Calculated properties

Formula  System  Theory  Remark  Result
the aqueous cleavage of the Si-Si bond of SiH(SiH3)2-SiH3 (a cluster model of silicon) by HF2⁻  1 further explicit water, etchant at 1 mol/L, associative path  PBE0-D3(BJ)/SMD//B3LYP-D4  this method missed its lab check; no saddle was found, so a constrained structure stands in for it; with so few waters the separated reactants lie too high, so the etchant seems too reactive  Gibbs free energy of TS2 (Si–Si bond cleavage) relative to the separated reactants at 25 °C 127.1 kJ/mol
the aqueous cleavage of the Si-O bond of Si(CH3)F2-OSiH3 (a cluster model of a low-k organosilicate) by F⁻  3 further explicit waters, etchant at 1 mol/L, associative path  ωB97M-V/SMD//B3LYP-D4  this method missed its lab check; no saddle was found, so a constrained structure stands in for it  ΔG of TS2 vs. separated reactants (Si–O cleavage, 25 °C) 75.9 kJ/mol
wet-etch step in which aqueous HF₂⁻ and NH₄⁺ together break the Si-N bond of the SiCN model Si(CH₃)₂(NH₂)-NHSiH₃  3 extra explicit H2O, [preassociated etchant] = 1 M, associative mechanism  LC-ωPBE-D3(BJ)/SMD//B3LYP-D4  this method missed its lab check; in ωB97M-V/SMD it lies below a neighboring minimum, so is no barrier from that side  free energy of the hydrogen-transfer transition state TS2 with respect to the isolated reactants at 25 °C 3.0 kJ/mol
the aqueous cleavage of the Al-P bond of AlCl2(H2O)-PH2 (a cluster model of AlP) by acid hydrolysis with H3O⁺  3 further explicit waters, etchant at 1 mol/L, hydrolysis  DLPNO-CCSD(T)/CBS//B3LYP-D4 plus ωB97M-V/SMD solvation  this method missed its lab check; the vibrations don't confirm a saddle; includes the metal's uptake of water; the metal may hold too few waters  ΔG of TS2 vs. separated reactants (Al–P cleavage, 25 °C) -66.3 kJ/mol